At the HSE06 on r2SCAN geometries level, a Ga atom (neighbours O at 1.83, 1.85, 1.86 and 1.87 Å; nearest metal Ga at 3.09 Å; 4.55 Å from the defect) at an O vacancy (charge +1; the missing O was bonded to 3 Ga; nearest metals Ga at 1.6 Å, Ga at 1.9 Å, Ga at 2.3 Å, Ga at 3.0 Å and Ga at 3.7 Å) in am-Ga2O3 (remark: not checked against measurements; a learned potential made the glass; this method's Ga and In couplings were 30 to 70% too small in two measured radicals; the isotropic part lacks core polarization; this form is never the stable one in HSE06) shows an isotropic hyperfine coupling a_iso of gallium-69 of 43.0 MHz, a smallest-magnitude principal value of the ⁶⁹Ga hyperfine tensor of 40.3 MHz, a ⁶⁹Ga HFC tensor principal value of intermediate magnitude of 40.7 MHz and a ⁶⁹Ga hyperfine tensor eigenvalue of greatest magnitude of 47.8 MHz. At the r2SCAN level, a Ga atom (neighbours O at 1.84, 1.85, 1.87 and 1.88 Å; nearest metal Ga at 3.07 Å; 3.31 Å from the defect) at an O vacancy (charge +1; the missing O was bonded to 2 In and 1 Ga; nearest metals In at 1.1 Å, In at 2.4 Å, Ga at 2.9 Å, Ga at 3.3 Å and Zn at 3.7 Å) in amorphous InGaZnO4 (cooled at 270 K/ps) (remark: not checked against measurements; a learned potential made the glass; the structure isn't a minimum in HSE06; this method's Ga and In couplings were 30 to 70% too small in two measured radicals; the isotropic part lacks core polarization; this form is never the stable one in HSE06) shows an isotropic hyperfine coupling a_iso of gallium-69 of 48.0 MHz, a smallest-magnitude principal value of the ⁶⁹Ga hyperfine tensor of 46.7 MHz, a ⁶⁹Ga HFC tensor principal value of intermediate magnitude of 47.7 MHz and a ⁶⁹Ga hyperfine tensor eigenvalue of greatest magnitude of 49.7 MHz. According to HSE06 on r2SCAN geometries, a Ga atom (neighbours O at 1.83, 1.86, 1.87 and 1.90 Å; nearest metal Ga at 2.97 Å; 4.62 Å from the defect) at an O vacancy holding one H (charge 0; as H on metal; the missing O was bonded to 3 Ga; nearest metals Ga at 1.7 Å, Ga at 1.8 Å, Ga at 2.0 Å, Ga at 3.2 Å and Ga at 3.5 Å) in gallium zinc oxide (amorphous, 5 Ga per 1 Zn) (remark: not checked against measurements; a learned potential made the glass; this method's Ga and In couplings were 30 to 70% too small in two measured radicals; the isotropic part lacks core polarization; this form is never the stable one in HSE06) has an isotropic hyperfine coupling a_iso of gallium-69 of 114 MHz, a smallest-magnitude principal value of the ⁶⁹Ga hyperfine tensor of 110 MHz, a ⁶⁹Ga HFC tensor principal value of intermediate magnitude of 110 MHz and a ⁶⁹Ga hyperfine tensor eigenvalue of greatest magnitude of 122 MHz. At the LAK on r2SCAN geometries level, a Ga atom (neighbours O at 1.84, 1.86, 1.94 and 2.13 Å; nearest metal Zn at 2.52 Å; 2.67 Å from the defect) at an O vacancy holding one H (charge 0; as H on metal; the missing O was bonded to 3 Ga; nearest metals Ga at 1.5 Å, Ga at 2.0 Å, Ga at 2.7 Å, Zn at 2.8 Å and Zn at 3.4 Å) in gallium zinc oxide (amorphous, 2 Ga per 1 Zn) (remark: not checked against measurements; a learned potential made the glass; the isotropic part lacks core polarization; this form is never the stable one in HSE06) shows an isotropic hyperfine coupling a_iso of gallium-69 of 1054 MHz, a smallest-magnitude principal value of the ⁶⁹Ga hyperfine tensor of 1004 MHz, a ⁶⁹Ga HFC tensor principal value of intermediate magnitude of 1006 MHz and a ⁶⁹Ga hyperfine tensor eigenvalue of greatest magnitude of 1151 MHz. At the LAK on r2SCAN geometries level, a Ga atom (neighbours O at 1.83, 1.85 and 1.87 Å; nearest metal Ga at 2.71 Å; 1.9 Å from the defect) with the most spin in its sphere at an O vacancy (charge +1; the missing O was bonded to 3 Ga; nearest metals Ga at 1.5 Å, Ga at 1.9 Å, Ga at 2.1 Å, Ga at 3.2 Å and Ga at 3.5 Å) in amorphous In-Ga oxide (In:Ga = 1:5) (remark: not checked against measurements; a learned potential made the glass; the isotropic part lacks core polarization; this form is never the stable one in HSE06) shows an isotropic hyperfine coupling a_iso of gallium-69 of 2274 MHz, a smallest-magnitude principal value of the ⁶⁹Ga hyperfine tensor of 2189 MHz, a ⁶⁹Ga HFC tensor principal value of intermediate magnitude of 2191 MHz and a ⁶⁹Ga hyperfine tensor eigenvalue of greatest magnitude of 2443 MHz.